We ran DFT-r2SCAN on MgSnP₂O₇ in P2₁/c and found that its conduction-band effective mass is 2.70 m0.
When Ti₆Ir₅Ge in C2/m is calculated with DFT-r2SCAN, the free-carrier plasma frequency is 2.24 eV, the √⟨v_F²⟩ is 2.51 ×10⁵ m/s, the product of resistivity and mean free path is 27.3 ×10⁻¹⁶ Ω m², the lowest free-carrier plasma energy is 1.78 eV, the maximum plasma frequency is 2.48 eV and the ρ × λ (best axis) is 24.1 ×10⁻¹⁶ Ω m².
We ran DFT-HSE06 on Pb₃MnCl₈ in C222 and found that its magnitude of the largest Mn magnetic moment within atomic spheres is 4.51 μB.
We ran r2SCAN+U on FePaOsO6 in C2/c and found that its b-axis electron effective mass is 1.1 m0, its CB effective mass m_e* at 4° from the a* direction is 1.2 m0 and its electron effective mass at 4° from the c axis is 2.4 m0.
When MgMnO₂ in P2₁/m is calculated with r2SCAN+U, the E_form is -2.49 eV atom⁻¹.
When Cd(HSO₄)₂ in P2₁/c is calculated with r2SCAN+rVV10, the mean Bader atomic volume of cadmium is 14.2 Å^3, the mean Bader atomic volume of hydrogen is 1.4 Å^3, the mean Bader atomic volume of sulfur is 3.5 Å^3 and the mean Bader atomic volume of oxygen is 15.2 Å^3.
When Ca₃OsN₃ in P6₃/m is calculated with DFT-r2SCAN, the net magnetization is 0.00 μ_B/atom.
We ran DFT-r2SCAN on Mg2CuAu in Fm-3m and found that its nearest-neighbour Mg–Au distance is 2.77 Å and its nearest-neighbour Mg–Cu distance is 2.77 Å.
We ran r2SCAN+U+rVV10 on MgNi(OH)₂Cl₂ in P3m1 and found that its Ni local moment is 1.69 μB.
We ran r2SCAN+rVV10 on La₃MgGaSe₇ in P6₃ and found that its conduction-band effective mass is 1.40 m0.
We ran DFT-r2SCAN on Y₃Co₆Al₂ in Im3̄m and found that its yttrium 4d density of states at the Fermi energy per eV per yttrium atom is 0.57, its cobalt 3d density of states at the Fermi energy per eV per cobalt atom is 0.98 and its aluminum 3p density of states at the Fermi energy per eV per aluminum atom is 0.37.
When MgAu₂F₁₂ in C2/c is calculated with DFT-r2SCAN, the compression modulus is 29 GPa.
We ran DFT-r2SCAN on MgRhAu in Cm and found that its ε_1 at 633 nm is -3.8 and its imaginary part of the dielectric function at 633 nm is 16.
We ran r2SCAN+U on cobalt manganite in P4₁ and found that its conduction-band effective mass is 1.90 m0.
We ran DFT-r2SCAN on ZrTa₄Mo₅ in P4/mmm and found that its E_form is -0.13 eV atom⁻¹.
When C₆H₁₆F₄N₂Si in P2₁ is calculated with r2SCAN+rVV10, the N 2p orbital occupancy per atom is 3.7, the occupied N 2p band centre relative to the VBM is -4.33 eV, the H 1s orbital occupancy per atom is 0.8, the occupied H 1s band centre relative to the VBM is -4.44 eV, the Si 3p orbital occupancy per atom is 0.8 and the occupied Si 3p band centre relative to the VBM is -4.26 eV.
We ran r2SCAN+U on CuNiSnO₄ in Imma and found that its ⟨μ_spin(Cu)⟩ including induced moments is 1 μB and its ⟨μ_spin(Ni)⟩ including induced moments is 2 μB.
We ran DFT-r2SCAN on Ba₄ZrN₄ in P1̄ and found that its energy above the convex hull is 20 meV per atom, its energy of cohesion is 4.68 eV atom⁻¹ and its density ρ is 5.69 g/cm³.
When YBi2Cu2O4Te2 in I4/mmm is calculated with r2SCAN+rVV10, the cell volume per atom is 18.1 Å³ per atom.
We ran DFT-r2SCAN on Ba₂Sr₃Ag₄ in P2₁/c and found that its cell volume per atom is 35.5 Å³ per atom.
When Mg₃Au₄Ga₂ in C2/m is calculated with DFT-r2SCAN, the R(450 nm) is 63 %, the R(550 nm) is 61 %, the R(633 nm) is 75 % and the R(650 nm) is 76 %.
We ran r2SCAN+U on KCeCu2Cl8 in P-1 and found that its electron effective mass at 15° from [101̄] is 5.6 m0 and its electron effective mass at 6° from [101] is 9.8 m0.
We ran DFT-r2SCAN on La2MgVN in P4/mmm and found that its net magnetization is 0.00 μ_B/atom.
We ran r2SCAN shifted to the HSE06 gap on CaTi(PO₄)₂ in C2/m and found that its direct absorption onset at α = 1 μm⁻¹ is 4.16 eV, its calculated absorption onset relative to the band gap is 0.08 eV, its direct absorption onset at α = 10 μm⁻¹ is 4.75 eV, its α_dir(589 nm) is 0.00 per μm and its maximum theoretical PV efficiency for a 0.5-micrometer-thick absorber (direct absorption only) is 0.0 %.